formula & system & functional & remark & result \\
\hline
single Al adatom at a close-packed step of fcc Co(100) & - & transition-state theory on r2SCAN+rVV10 with RPBE's prefactor & this method missed its lab check on barriers; the program warned about an electronic state & intralayer hop rate per path on the terrace, 25 °C 16000 s⁻¹; intralayer hop rate per path on the terrace, 100 °C 820000 s⁻¹; intralayer hop rate per path on the terrace, 250 °C 7.3e+07 s⁻¹; intralayer hop rate per path on the terrace, 400 °C 8.9e+08 s⁻¹ \\
H-terminated Si0.5Ge0.5(100)-(2×1), one H per dimer atom, with added O at 0.8 nm⁻² & recoil ejection of SiHO from the surface, kick along the outward normal to the group SiHO as a whole with ligands that it shared with its neighbours, which has 1 Si-Si, 1 Si-Ge and 1 O-Si bonds to the surface and whose Si lies 1.38 Å below the highest atom, 1.22 nm² cell at 0 K, one trajectory after a recoil of 10.59 eV & r2SCAN molecular dynamics & - & largest slab-atom displacement at the moment the ejected SiHO comes clear 1.02 angstrom \\
perovskite SrHfO3 supercell of 8 formula units with 1 Sr replaced by La and another 1 by Na & min-energy config. found, stress = 0, SG Pm, axes a_pc ≤ b_pc ≤ c_pc & DFT (LDA) & the same calculation in r2SCAN+rVV10 missed its lab check & soft-mode frequency (E ∥ a) 133 cm-1; soft phonon frequency for polarization along b 200 cm-1; soft-mode frequency ω_s in the c direction 80 cm-1; soft-mode share of the a-axis lattice permittivity 0.15; fractional soft-mode contribution to ε_ion along b 0.11; soft-mode fraction of the ionic dielectric constant along c 0.14 \\
zero-bias MIM junction of FE Hf0.5Zr0.5O2(001) (Pca2_1) with Mo(110) on both sides & 8 cation monolayers, chemically ordered alloy, epitaxially strained bcc Mo, ideal abrupt monodomain, nonpolar reference cubic fluorite, Ti substituted for the electrode metal in the plane next to the film at the top interface, P pointing toward the bottom, away from the top interface & r2SCAN+rVV10 & not checked against measurements & out-of-plane electric field E_film (negative if opposed to the polarization P) 3.2 MV/cm \\
La_Al at the 180° (10-10) domain wall in wurtzite AlN & IDB*-type inversion domain wall (zigzag), defect in the 0 charge state, areal defect density 1/185 Å⁻² & LDA on r2SCAN+rVV10 geometries & not checked against measurements; a deeper place may be missing & defect–wall interaction energy, with attraction counted as positive 0.061 eV \\
tetragonal (P42/nmc) HfO2 with La on 12.5% of the cation sites and compensating vacancies on 3.12% of the O sites, with the dopants filling adjacent cation planes in turn, normal to the polar phase's a axis & stress-free, Hf28La4O62 cell & r2SCAN+rVV10 & this method missed its lab check; the tetragonal cell is distorted, and is tetragonal only on average & energy relative to the polar o-phase (Pca2_1) -36.8 meV per formula unit \\
V_O with 2 Al replacing 2 adjacent Hf near the a-HfO2/a-SiO2 interface & 1.2 Å into the a-HfO2 from interface 1 & HISS & one site in one model; a nearby site is lower; a lower state of another sort isn't counted; a lower structure may be missing; includes a wider rearrangement of the stack; a hybrid's energy for a metal is a doubtful reference; not checked against measurements & passivation reaction energy (negative if exothermic) exchanging atoms with fcc Al and hcp Hf (Fermi level at mid-gap of amorphous HfO2) 2.48 eV \\
isolated Au adatom at a close-packed step edge of V(110) & - & r2SCAN+rVV10 & this method missed its lab check on metal adatoms & adatom binding energy at the foot of the step, relative to the free atom (negative if bound) -4.727 eV \\
P in place of one Si atom 0.7 Å below the Si/Ti-terminated TiSi(210) surface & axes b < c < a & r2SCAN+rVV10 on rescaled rev-vdW-DF2 geometries & the same calculation in rev-vdW-DF2 missed its lab check on pure metals & E_subst for P replacing Si, with μ(P) = E(PH3, gas) − (3/2)E(H2, gas) and μ(Si) = E(solid Si) per atom -0.93 eV; segregation energy E_seg with respect to the same type of site at a depth of 5.0 Å (negative if this site is favoured) -0.23 eV \\
gas-phase formation of Ti(CH3O)2I2 and HI from Ti(CH3O)I3 and CH3OH by protonolysis & - & ωB97X-D3(BJ) & - & Ti-O bond length in the first product (bond formed by the reaction) 1.73 angstrom; Ti-O Mayer BO (bond formed, product 1) 1.13; Hirshfeld partial charge on the Ti atom of the first product 0.43 e; length of the newly formed H–I bond in the second product 1.61 angstrom; MBO of the newly formed H–I bond in product 2 0.99 \\
amorphous InGaZnO4 with 6.9 OH per nm² & band of the bend of OH bonded to two Zn (the lower in wavenumber of 2 such; one mode per cell) at the reacting site before the step O-H* + O-SiH3* → (O)2SiH2* + H2 (earlier: SiH3(NiPr2) binds at O-H and loses NiPr2 as HNiPr2), 1.2 nm² cell & DFT-PBEsol & not checked against measurements; one small patch, and a learned potential made the glass; less sure, as it couples to atoms that were held & infrared intensity per cell for polarization perpendicular to the surface 2.5 km/mol \\
α-cristobalite SiO2(101) surface with 4.9 single silanol groups/nm² & reaction O-H* + Si2Cl6 + H2O → O-Si(SiCl3)Cl2* + HCl + H2O (first ligand exchange; SiCl3 = trichlorosilyl), 1.63 nm² surface cell & transition-state theory on HSE06-D3(BJ)//r2SCAN+rVV10 & r2SCAN+rVV10 missed its lab check on barriers; the products lie above the transition state & base-10 logarithm of the forward reaction rate constant (s⁻¹) from the adsorbed complex at 100 °C 3.7; base-10 logarithm of the forward reaction rate constant (s⁻¹) from the adsorbed complex at 200 °C 5.1; base-10 logarithm of the forward reaction rate constant (s⁻¹) from the adsorbed complex at 300 °C 6.1; base-10 logarithm of the forward reaction rate constant (s⁻¹) from the adsorbed complex at 400 °C 6.8 \\